With LDA, we obtain for a neutral vacant scandium site (Va_Sc) in AlMnScS4 (space group No. 74) (28-atom supercell, referenced to the pure elements) (remark: doubtful: it includes the strain energy of another functional's geometry) a formation energy E_f of 6.12 eV.

Calculations on Ta2P (space group No. 140) with HSE06 yield a computed Eg of 0.00 eV.

Calculations on a neutral vacant iridium site (Va_Ir) (next to 3 Co, 8 Ir and 1 Ni) in NiCoIr6 (space group No. 12) (32-atom supercell, referenced to the pure elements) with r2SCAN yield a formation energy E_f of 2.01 eV.

With r2SCAN, we obtain for the (010) facet of GeSiO4 (space group No. 65) (9.2-Å-thick slab) an electron affinity of 5.04 eV.

Calculations on Al substituting for Zn (site 1 of 3) in Ca2PdZn4Si3 (space group P-4m2) (1 in 12) with PBEsol (remark: doubtful: it relaxed to a cell whose proportions differ from the given one's by over 8%) yield a substitution energy of 0.01 eV.

Calculations on a neutral vacant tungsten site (Va_W) (next to 4 Mo, 2 Ta and 2 W) in Mo4W3Ta4 (space group No. 12) (44-atom supercell, referenced to the pure elements) with PET-OMat-S (machine-learned potential) yield a formation energy E_f of 3.89 eV.

Calculations on the (001) facet of Ga4Ag2Sc3 (space group No. 12) (14.5-Å-thick slab) with HSE06 yield a computed Eg of 0.00 eV.

With MS-PBEl, we obtain for a neutral Hg interstitial in MgHg3Se2Te2 (space group Cmm2) (32-atom cell) a computed ε(lowest unoccupied) − ε(highest occupied) of 0.104 eV.

Calculations on Sn3LaBa4O12 (space group No. 229) with r2SCAN yield a density of electronic states g(E) within roughly 0.4 eV on either side of the Fermi level of 0.630 states/eV per atom.

With r2SCAN+D3(BJ), we obtain for a nanosheet of GeRhTe3 (space group No. 148) (layer count 3) an electron affinity of 4.50 eV.

Calculations on selenium replacing arsenic (Se_As) in Cu3AsS4 (space group No. 215) (1/4 substitution) with r2SCAN+rVV10 yield a density of electronic states g(E) within roughly 0.4 eV on either side of the Fermi level of 0.380 states/eV per atom.

With PBEsol, we obtain for the (10-11) facet of Ba2N (space group No. 166) (10.1-Å-thick slab) a surface formation energy of 0.29 J m⁻².

Calculations on neutral antisite magnesium on the silver sublattice (Mg_Ag) in GaAgMgBa (space group No. 160) (32-atom supercell, referenced to the pure elements) with HSE06 (remark: doubtful: it includes the strain energy of another functional's geometry) yield a formation energy E_f of 0.58 eV.

Experimentally, bulk PtSc (CsCl type, Pm-3m) has a band gap of 0 eV (a metal, no gap). Calculations on the (110) facet of B2 PtSc (11.5-Å-thick slab) with r2SCAN yield a computed Eg of 0.00 eV.

Calculations on a neutral vacant gold site (Va_Au) in AgAu3 (space group No. 194) (24-site supercell) with HSE06 yield a density of electronic states g(E) within roughly 0.4 eV on either side of the Fermi level of 0.210 states/eV per atom.

With HSE12, we obtain for Zn5S2SeTe2 (space group No. 8) a computed Eg of 2.26 eV.